Calculated properties

1. α-aluminum(III) oxide, Ga-for-Al substitution neighboring a C-for-Al substitution (Ga_Al–C_Al), charge +1: r2SCAN Bader effective charge of an individual O atom at a distance of 1.1 Å from the defect center -1.37 e, Bader effective charge of an individual O atom at a distance of 1.7 Å from the defect center -1.50 e, Bader effective charge of an individual O atom at a distance of 2.0 Å from the defect center -1.39 e, Bader effective charge of an individual O atom at a distance of 2.1 Å from the defect center -1.61 e, Bader effective charge of an individual O atom at a distance of 2.6 Å from the defect center -1.65 e, O QTAIM charge (single atom, 2.7 Å from the defect centre, lower-valued of 2 site types there) -1.56 e
2. Sc-doped monoclinic Hf0.5Zr0.5O2 (P21/c) with Sc on 12.5% of cation sites and charge-compensating vacancies on 3.12% of O sites, clamped to the polar phase's (111) plane at +2% biaxial strain, in its own lowest orientation, one quasi-random Hf14Zr14Sc4O62 cell: r²SCAN+rVV10 mean Bader net atomic charge on scandium 2.11 e, mean Bader net atomic charge on hafnium 2.71 e, mean Bader net atomic charge on zirconium 2.67 e, mean Bader net atomic charge on oxygen -1.35 e
3. Si(100)-(2×1), with one F on each dimer atom, C atom (in C7H5CoO2; bonded to H, 2 C and Co; one of 5 alike) of reacted CoCp(CO)2 (inserted into a surface Si-Si bond), coverage 0.85 per nm²: r²SCAN ΔSCF on r²SCAN+rVV10 geometries (remark: not checked against measurements; other products may be lower) core-level C 1s binding-energy shift (relative to C bonded to H, 2 C and Co in gaseous CoCp(CO)2) -0.35 eV, initial-state part of the C 1s shift (relative to C bonded to H, 2 C and Co in gaseous CoCp(CO)2) 1.12 eV, final-state (screening) part of the C 1s shift (relative to C bonded to H, 2 C and Co in gaseous CoCp(CO)2) -1.47 eV
4. clean W(100) surface, one impact of a neutral 15 eV He atom, incident along the normal, on a line that passes 1.45 Å from W at the top and 1.70 Å from W at the top, slab at 0 K: r²SCAN molecular dynamics (remark: not checked against measurements; one trajectory, not a mean) final translational energy E_f of scattered He 12.27 eV, energy ratio E1/E0 of the scattered He projectile 81.8 %, He reflection angle (from the surface normal) 44 deg, scattering angle of reflected He relative to the incident direction 136 deg
5. Mn-substituted Σ5 (310)[001] STGB (Ni site) of CsCl-type NiAl, 3.86 solute atoms per nm²: PBEsol Mn solute magnetic moment 2.78 Bohr magnetons
6. (10-14) MgCl2 surface, reaction Mg(OiPr)* + Cl* → Mg vacancy + MgCl(OiPr)(g) at a top Mg atom (originally bonded to 5 Cl), 1.56 nm² cell: r²SCAN+rVV10 (remark: not checked against measurements) etch product desorption energy 3.89 eV
7. substrate-free ZrO2 film with a thickness of 6 cation layers, cut parallel to the (010) plane of the polar Pca21 crystal, polar axis c, with 1 HF taken up on each face per 27 Å² cell: PBEsol on r²SCAN+rVV10 geometries (remark: not checked against measurements; sensitive to the arrangement of H) magnitude of the vacuum-level step across the film 0.00 eV
8. aluminum- and cerium-doped Pca2_1 ZrO2 with the two dopants on 6.25% and 3.12% of the cation sites respectively and 1.56% of the O sites vacant for charge compensation, stress-free, one quasi-random Zr29Al2CeO63 cell: HSE06 (remark: not checked against measurements) calculated band gap Eg (counting any defect levels) 3.69 eV
9. tetragonal Zr2Au2In (P4/mbm, #127), r2SCAN structure: r²SCAN+SOC + Boltzmann transport with a constant relaxation time (remark: the same calculation in r2SCAN missed its lab check on Hall coefficients for a constant mean free path; a component's sign depends on the scattering that is assumed; so anisotropic that a polycrystal's value can lie far from the mean) weak-field ordinary Hall coefficient at 295 K with the magnetic field along the a axis -2.11 ×10⁻¹⁰ m³/C, normal Hall coefficient at 295 K in a weak magnetic field parallel to c (negative for n-type conduction) -12.8 ×10⁻¹⁰ m³/C, directional mean of the ordinary Hall coefficient for ωcτ ≪ 1 at 295 K (RH < 0 for electrons) -5.66 ×10⁻¹⁰ m³/C
10. free-standing (010) slab of antipolar orthorhombic (Pbca) HfO2 with 6 cation layers, indexed on a 10.0 × 5.2 × 5.0 Å cell, with 2 H2O taken up on each face per 50 Å² cell: PBEsol on r²SCAN+rVV10 geometries (remark: not checked against measurements) relative energy ΔE taking the bulk m-phase (P21/c) and isolated H2O at 0 K as zero 149.7 meV per cation, relative energy of the parent bulk polymorph, referenced to bulk monoclinic P21/c 42.3 meV per cation
11. wurtzite zinc monoxide (P6_3mc, #186), missing Zn atom neighboring a Si-for-Zn substitution (v_Zn–Si_Zn), charge +2, spin 1, about Cs symmetry, nucleus: Zn with 4 O at 1.93 to 2.01 Å, 2.01 Å from the atom with the most spin, mean of 2 alike: HSE06 ⁶⁷Zn electric quadrupole coupling e²qQ/h 17.5 MHz, electric field gradient asymmetry parameter 0.09, net spin within the atom's Voronoi cell 0.007 electrons, atomic s spin population ρs (PAW sphere) -0.004 electrons, l = 1 component of the spin population in the atom's PAW sphere -0.006 electrons, d contribution to the site's PAW-sphere spin magnetisation 0.018 electrons
12. atomic fluorine adsorbed on iridium (111) with CO preadsorbed at 3.9 per nm², 1.03 nm² cell: rev-vdW-DF2 net adsorbate charge (Bader partitioning of the electron density) -0.59 e, adsorption-induced work function change 0.21 eV, maximum harmonic vibrational wavenumber of the adsorbate 473 cm^-1
13. hexagonal YCuPb (P6_3mc, #186), r2SCAN structure: PBEsol + Boltzmann transport with a constant mean free path (remark: not checked against measurements) transverse orbital magnetoresistance ratio averaged over three axes for field times mean free path of 100 T nm 1.0 %, transverse orbital magnetoresistance ratio averaged over three axes for field times mean free path of 1000 T nm 68 %, orbital LMR at B × MFP = 100 T nm (mean of three axes) 0.18 %, orbital LMR at B × MFP = 1000 T nm (mean of three axes) 6.3 %
14. the gas-phase reaction AlMe2(vinyl) → AlHMe2 + C2H2: transition-state theory on ωB97M-V//PBE0-D3(BJ) (remark: not checked against measurements) log10(k∞/s⁻¹) at 200 °C -8.8, log10(k∞/s⁻¹) at 300 °C -4.9, log10(k∞/s⁻¹) at 400 °C -2.2
15. interstitial O at the asymmetric 61.9° grain boundary (1 -5 5)/(-7 -1 1) (Σ17) in fluorite CoSi2, site ranked 41 of 77 from the most stable by a learned potential, 0.99 solute atoms per nm²: LAK + Landauer transport (remark: the same calculation in r2SCAN missed its lab check on pure metals' clean boundaries; may depend on the cell's size; may not be converged) ΔRA relative to the clean boundary 0.38 fΩ m², Sharvin-corrected specific resistance 3.46 fΩ m², mean electron reflectance with the (1 -5 5) grain as the incident side 73.4 %, mean electron reflectance with the (-7 -1 1) grain as the incident side 73.0 %, Landauer conductance per unit cross-sectional area 0.2114 ×10¹⁵ S/m²
16. the gas-phase dissociative electron attachment e⁻ + ZrCl2(OMe) → ZrCl(OMe) + Cl⁻: ωB97M-V//ωB97X-D3(BJ) (remark: not checked against measurements; a ground state's spin is unsure) thermochemical threshold Eth(0 K) 1.83 eV